DFT results

Q: What does r²SCAN give for Sc₁₃Ag₂ (space group P1̄, No. 2)?
A: The formation enthalpy is -0.01 eV/atom.